DFT results

Task: estimate the HSE06@PBE result for the (11-20) surface plane of CuPt-ordered In0.5Ga0.5P (6.1 Å slab).
Answer: conduction band minimum below the vacuum level 4.50 eV

Task: estimate the PBE result for the (11-20) surface plane of O3-NaCoO2 (5.9 Å slab).
Answer: conduction band minimum below the vacuum level 3.35 eV